First-principles data

Crystal  Case  Functional  Remark  Result
a-GaZnO (Ga:Zn = 1:2)  O atom (neighbours Zn at 1.83 Å (which has 3 O), Zn at 1.87 Å (4 O), Zn at 1.90 Å (3 O); 3.05 Å from the defect) at an O vacancy (charge +1; the missing O was bonded to 1 Ga and 3 Zn; nearest metals Zn at 1.6 Å, Zn at 1.9 Å, Zn at 2.2 Å, Ga at 3.2 Å and Zn at 3.2 Å)  r²SCAN  a learned potential made the glass; this form is never the stable one in HSE06  s-orbital spin population in the atom's PAW sphere 0.008 electrons; p component of the local spin magnetization in the PAW sphere 0.055 electrons
Ga2O3 (amorphous)  Ga atom (neighbours O at 1.80, 1.82, 1.84 and 1.85 Å; nearest metal Ga at 2.83 Å; 2.65 Å from the defect) at interstitial H (charge 0; as H on metal; nearest metals Ga at 1.8 Å, Ga at 2.2 Å, Ga at 2.6 Å, Ga at 2.8 Å and Ga at 3.4 Å)  r²SCAN  a learned potential made the glass; this form is never the stable one in HSE06  s-orbital spin population in the atom's PAW sphere -0.001 electrons; p component of the local spin magnetization in the PAW sphere -0.002 electrons; spin-up minus spin-down d occupation in the atom's PAW sphere 0.000 electrons
amorphous indium gallium zinc oxide with an atomic ratio of In:Ga:Zn = 1:4:1  Ga atom (neighbours O at 1.83, 1.85, 1.87 and 1.94 Å; nearest metal Zn at 2.78 Å; 4.77 Å from the defect) at an O vacancy (charge +1; the missing O was bonded to 1 Ga and 2 Zn; nearest metals Zn at 1.6 Å, Ga at 2.0 Å, Zn at 2.2 Å, Ga at 3.2 Å and In at 3.6 Å)  HSE06 on r²SCAN geometries  a learned potential made the glass; this form is never the stable one in HSE06  s-orbital spin population in the atom's PAW sphere 0.002 electrons; p component of the local spin magnetization in the PAW sphere 0.003 electrons; spin-up minus spin-down d occupation in the atom's PAW sphere 0.001 electrons
a-InZnO (In:Zn = 1:3)  H atom (neighbours Zn at 1.74 Å (which has 5 O), Zn at 1.84 Å (4 O); nearest O at 2.30 and 2.35 Å) with the most spin in its sphere at interstitial H (charge 0; as H on metal; nearest metals Zn at 1.7 Å, Zn at 1.8 Å, Zn at 2.8 Å, Zn at 2.9 Å and In at 2.9 Å)  r²SCAN  a learned potential made the glass; the structure isn't a minimum in HSE06; this form is never the stable one in HSE06  s-orbital spin population in the atom's PAW sphere 0.196 electrons
amorphous InGaZnO4 with a low mass density of 5.53 g cm⁻³  Ga atom (neighbours O at 1.83, 1.84 and 1.86 Å; H at 1.65 Å; nearest metal In at 3.06 Å; 1.65 Å from the defect) at an O vacancy holding two H (charge +1; as two H on metals; the missing O was bonded to 2 In, 1 Ga and 1 Zn; nearest metals Ga at 1.7 Å, Zn at 2.0 Å, In at 2.6 Å, In at 2.9 Å and Ga at 3.1 Å)  HSE06 on r²SCAN geometries  a learned potential made the glass; the structure isn't a minimum in HSE06; this form is never the stable one in HSE06  s-orbital spin population in the atom's PAW sphere 0.002 electrons; p component of the local spin magnetization in the PAW sphere 0.004 electrons; spin-up minus spin-down d occupation in the atom's PAW sphere 0.001 electrons
amorphous indium gallium zinc oxide with an atomic ratio of In:Ga:Zn = 3:1:1  H atom (neighbours Zn at 1.72 Å (which has 4 O), In at 1.89 Å (4 O); nearest O at 2.49 and 2.52 Å) at interstitial H (charge 0; as H on metal; nearest metals Zn at 1.7 Å, In at 1.9 Å, In at 3.4 Å, In at 3.5 Å and Zn at 3.6 Å)  LAK on r²SCAN geometries  a learned potential made the glass; the structure isn't a minimum in HSE06; this form is never the stable one in HSE06  s-orbital spin population in the atom's PAW sphere 0.094 electrons
amorphous indium gallium zinc oxide with an atomic ratio of In:Ga:Zn = 2:1:2  O atom (neighbours Ga at 1.95 Å (which has 5 O), Zn at 2.08 Å (4 O), In at 2.15 Å (4 O), In at 2.46 Å (6 O); 2.68 Å from the defect) at an O vacancy (charge +1; the missing O was bonded to 1 In, 1 Ga and 1 Zn; nearest metals Ga at 1.7 Å, Zn at 2.0 Å, In at 2.1 Å, In at 3.3 Å and Zn at 3.4 Å)  LAK on r²SCAN geometries  a learned potential made the glass; the structure isn't a minimum in HSE06; this form is never the stable one in HSE06  s-orbital spin population in the atom's PAW sphere 0.006 electrons; p component of the local spin magnetization in the PAW sphere 0.082 electrons
amorphous indium gallium zinc oxide with an atomic ratio of In:Ga:Zn = 2:1:1  O atom (neighbours Ga at 1.87 Å (which has 4 O), Ga at 1.88 Å (4 O), In at 2.12 Å (4 O); 2.82 Å from the defect) at an O vacancy (charge +1; the missing O was bonded to 1 In, 1 Ga and 1 Zn; nearest metals Ga at 1.7 Å, In at 1.9 Å, Zn at 2.0 Å, Ga at 3.2 Å and Zn at 3.5 Å)  HSE06 on r²SCAN geometries  a learned potential made the glass; this form is never the stable one in HSE06  s-orbital spin population in the atom's PAW sphere 0.006 electrons; p component of the local spin magnetization in the PAW sphere 0.045 electrons
amorphous indium gallium zinc oxide with an atomic ratio of In:Ga:Zn = 3:2:1  H atom (neighbours Ga at 1.91 Å (which has 4 O), In at 2.43 Å (4 O); nearest O at 2.13 and 2.41 Å) with the most spin in its sphere at interstitial H (charge 0; as H on metal; nearest metals Ga at 1.9 Å, In at 2.4 Å, In at 2.5 Å, In at 2.6 Å and Ga at 2.9 Å)  LAK on r²SCAN geometries  a learned potential made the glass; this form is never the stable one in HSE06  s-orbital spin population in the atom's PAW sphere 0.273 electrons
amorphous In-Ga-Zn oxide (In:Ga:Zn = 5:1:6)  Zn atom (neighbours O at 1.98, 2.00, 2.02 and 2.07 Å; nearest metal Zn at 2.71 Å; 1.96 Å from the defect) at an O vacancy (charge +1; the missing O was bonded to 1 In, 1 Ga and 2 Zn; nearest metals Ga at 1.9 Å, In at 2.0 Å, Zn at 2.0 Å, Zn at 2.8 Å and Zn at 2.9 Å)  r²SCAN  a learned potential made the glass; it may ionize in a larger cell; this form is never the stable one in HSE06  s-orbital spin population in the atom's PAW sphere 0.007 electrons; p component of the local spin magnetization in the PAW sphere 0.008 electrons; spin-up minus spin-down d occupation in the atom's PAW sphere 0.011 electrons
amorphous In-Ga-Zn oxide (In:Ga:Zn = 3:1:2)  Zn atom (neighbours O at 1.89, 1.99 and 2.06 Å; nearest metal Zn at 2.82 Å; 2.08 Å from the defect) with the most spin in its sphere at an O vacancy (charge +1; the missing O was bonded to 1 In, 1 Ga and 2 Zn; nearest metals Zn at 2.1 Å, Zn at 2.1 Å, In at 2.5 Å, Ga at 2.9 Å and Ga at 3.2 Å)  r²SCAN  a learned potential made the glass; it may ionize in a larger cell; this form is never the stable one in HSE06  s-orbital spin population in the atom's PAW sphere 0.063 electrons; p component of the local spin magnetization in the PAW sphere 0.047 electrons; spin-up minus spin-down d occupation in the atom's PAW sphere -0.002 electrons
amorphous indium gallium zinc oxide with an atomic ratio of In:Ga:Zn = 1:1:2  In atom (neighbours O at 2.08, 2.12, 2.12, 2.14 and 2.57 Å; nearest metal Zn at 3.08 Å; 4.21 Å from the defect) at an O vacancy (charge +1; the missing O was bonded to 1 In, 1 Ga and 2 Zn; nearest metals Zn at 1.7 Å, Zn at 2.0 Å, In at 2.3 Å, Ga at 2.9 Å and Ga at 3.7 Å)  r²SCAN  a learned potential made the glass; this form is never the stable one in HSE06  s-orbital spin population in the atom's PAW sphere 0.003 electrons; p component of the local spin magnetization in the PAW sphere 0.001 electrons; spin-up minus spin-down d occupation in the atom's PAW sphere 0.000 electrons
amorphous indium gallium zinc oxide with an atomic ratio of In:Ga:Zn = 1:2:1  H atom (neighbours Ga at 1.58 Å (which has 3 O); nearest O at 2.69 and 2.72 Å) at an O vacancy holding one H (charge 0; as H on metal; the missing O was bonded to 3 In and 1 Ga; nearest metals Ga at 2.2 Å, In at 2.4 Å, In at 2.5 Å, In at 2.6 Å and Zn at 3.1 Å)  HSE06 on r²SCAN geometries  a learned potential made the glass; it may ionize in a larger cell; this form is never the stable one in HSE06  s-orbital spin population in the atom's PAW sphere 0.004 electrons
a-InGaO (In:Ga = 1:1)  In atom (neighbours O at 2.08, 2.08, 2.09, 2.10 and 2.26 Å; nearest metal Ga at 3.29 Å; 6.06 Å from the defect) at an O vacancy holding one H (charge 0; as H on metal; the missing O was bonded to 2 In and 1 Ga; nearest metals Ga at 1.8 Å, In at 2.3 Å, In at 2.6 Å, In at 3.7 Å and In at 3.7 Å)  r²SCAN  a learned potential made the glass; it may ionize in a larger cell; this form is never the stable one in HSE06  s-orbital spin population in the atom's PAW sphere 0.004 electrons; p component of the local spin magnetization in the PAW sphere 0.001 electrons; spin-up minus spin-down d occupation in the atom's PAW sphere 0.000 electrons
a-InZnO (In:Zn = 1:5)  Zn atom (neighbours O at 1.97, 1.98 and 1.98 Å; nearest metal Zn at 2.79 Å; 1.88 Å from the defect) at an O vacancy (charge +1; the missing O was bonded to 4 Zn; nearest metals Zn at 1.9 Å, Zn at 1.9 Å, Zn at 2.0 Å, Zn at 2.1 Å and Zn at 3.5 Å)  HSE06 on r²SCAN geometries  a learned potential made the glass; it may ionize in a larger cell; this form is never the stable one in HSE06  s-orbital spin population in the atom's PAW sphere 0.043 electrons; p component of the local spin magnetization in the PAW sphere 0.037 electrons; spin-up minus spin-down d occupation in the atom's PAW sphere 0.005 electrons
amorphous indium gallium zinc oxide with an atomic ratio of In:Ga:Zn = 4:1:1  O atom (neighbours Ga at 1.86 Å (which has 4 O), In at 2.10 Å (5 O), In at 2.20 Å (6 O); 2.3 Å from the defect) at interstitial H (charge 0; as H on metal; nearest metals In at 2.2 Å, In at 2.6 Å, Ga at 2.6 Å, In at 2.7 Å and In at 3.0 Å)  LAK on r²SCAN geometries  a learned potential made the glass; the structure isn't a minimum in HSE06; this form is never the stable one in HSE06  s-orbital spin population in the atom's PAW sphere 0.003 electrons; p component of the local spin magnetization in the PAW sphere 0.065 electrons
a-GaZnO (Ga:Zn = 2:1)  Ga atom (neighbours O at 1.83, 1.85 and 1.89 Å; H at 2.00 Å; nearest metal Ga at 3.06 Å; 1.64 Å from the defect) at an O vacancy holding one H (charge 0; as H on metal; the missing O was bonded to 3 Ga; nearest metals Ga at 1.6 Å, Ga at 2.1 Å, Ga at 2.1 Å, Zn at 3.4 Å and Ga at 3.5 Å)  LAK on r²SCAN geometries  a learned potential made the glass; this form is never the stable one in HSE06  s-orbital spin population in the atom's PAW sphere 0.054 electrons; p component of the local spin magnetization in the PAW sphere 0.058 electrons; spin-up minus spin-down d occupation in the atom's PAW sphere 0.008 electrons
a-InGaO (In:Ga = 1:5)  Ga atom (neighbours O at 1.86, 1.88, 1.94, 1.97 and 2.25 Å; nearest metal Ga at 3.02 Å; 4.72 Å from the defect) at an O vacancy (charge +1; the missing O was bonded to 1 In and 2 Ga; nearest metals Ga at 1.7 Å, In at 1.9 Å, Ga at 2.3 Å, Ga at 3.2 Å and Ga at 3.4 Å)  LAK on r²SCAN geometries  a learned potential made the glass; this form is never the stable one in HSE06  s-orbital spin population in the atom's PAW sphere 0.003 electrons; p component of the local spin magnetization in the PAW sphere 0.003 electrons; spin-up minus spin-down d occupation in the atom's PAW sphere 0.001 electrons
amorphous indium gallium zinc oxide with an atomic ratio of In:Ga:Zn = 1:3:2  Zn atom (neighbours O at 1.89, 1.90, 2.12 and 2.19 Å; nearest metal Ga at 2.87 Å; 3.87 Å from the defect) at an O vacancy (charge +1; the missing O was bonded to 2 Ga and 1 Zn; nearest metals Ga at 1.9 Å, Ga at 1.9 Å, Zn at 2.8 Å, Ga at 3.2 Å and Ga at 3.3 Å)  LAK on r²SCAN geometries  a learned potential made the glass; this form is never the stable one in HSE06  s-orbital spin population in the atom's PAW sphere -0.001 electrons; p component of the local spin magnetization in the PAW sphere -0.001 electrons; spin-up minus spin-down d occupation in the atom's PAW sphere 0.001 electrons
a-InZnO (In:Zn = 2:1)  Zn atom (neighbours O at 1.90, 1.94, 1.95 and 2.07 Å; nearest metal In at 2.97 Å; 4.34 Å from the defect) at interstitial H (charge 0; as H on metal; nearest metals Zn at 1.7 Å, In at 2.1 Å, Zn at 3.0 Å, Zn at 3.3 Å and In at 3.4 Å)  LAK on r²SCAN geometries  a learned potential made the glass; the structure isn't a minimum in HSE06; this form is never the stable one in HSE06  s-orbital spin population in the atom's PAW sphere 0.000 electrons; p component of the local spin magnetization in the PAW sphere 0.008 electrons; spin-up minus spin-down d occupation in the atom's PAW sphere 0.017 electrons
a-InZnO (In:Zn = 1:1)  In atom (neighbours O at 2.04, 2.11, 2.12, 2.27 and 2.40 Å; nearest metal Zn at 3.27 Å; 5.8 Å from the defect) at an O vacancy (charge +1; the missing O was bonded to 1 In and 3 Zn; nearest metals In at 1.8 Å, Zn at 1.9 Å, Zn at 2.2 Å, Zn at 2.6 Å and Zn at 3.3 Å)  LAK on r²SCAN geometries  a learned potential made the glass; it may ionize in a larger cell; this form is never the stable one in HSE06  s-orbital spin population in the atom's PAW sphere 0.002 electrons; p component of the local spin magnetization in the PAW sphere 0.000 electrons; spin-up minus spin-down d occupation in the atom's PAW sphere 0.000 electrons
a-GaZnO (Ga:Zn = 1:1)  H atom (neighbours Zn at 1.68 Å (which has 5 O); nearest O at 2.38 and 2.49 Å) with the most spin in its sphere at interstitial H (charge 0; as H on metal; nearest metals Zn at 1.7 Å, Zn at 2.4 Å, Ga at 2.6 Å, Zn at 2.9 Å and Ga at 3.0 Å)  HSE06 on r²SCAN geometries  a learned potential made the glass; this form is never the stable one in HSE06  s-orbital spin population in the atom's PAW sphere 0.264 electrons
amorphous indium gallium zinc oxide with an atomic ratio of In:Ga:Zn = 1:1:4  H atom (neighbours Zn at 1.57 Å (which has 3 O), In at 1.95 Å (4 O); nearest O at 2.34 and 2.54 Å) at an O vacancy holding one H (charge 0; as H on metal; the missing O was bonded to 2 In and 2 Zn; nearest metals In at 1.9 Å, In at 2.2 Å, Zn at 2.3 Å, Zn at 2.5 Å and In at 3.5 Å)  HSE06 on r²SCAN geometries  a learned potential made the glass; it may ionize in a larger cell; this form is never the stable one in HSE06  s-orbital spin population in the atom's PAW sphere 0.001 electrons
a-GaZnO (Ga:Zn = 5:1)  H atom (neighbours Zn at 1.86 Å (which has 4 O), Ga at 1.94 Å (4 O), Ga at 2.19 Å (4 O); nearest O at 2.13 and 2.16 Å) with the most spin in its sphere at interstitial H (charge 0; as H on metal; nearest metals Zn at 1.9 Å, Ga at 1.9 Å, Ga at 2.2 Å, Ga at 2.9 Å and Zn at 2.9 Å)  HSE06 on r²SCAN geometries  a learned potential made the glass; this form is never the stable one in HSE06  s-orbital spin population in the atom's PAW sphere 0.289 electrons